First-principles data

- KNa₅O₂S (Cm): PBEsol average distance d_avg from K to the 2 nearest atoms 2.563 Å, average distance d_avg from Na to the 2 nearest atoms 2.261 Å
- K₂Cd₂SPo₂ (C2/m): HSE06 average distance d_avg from K to the 2 nearest atoms 3.163 Å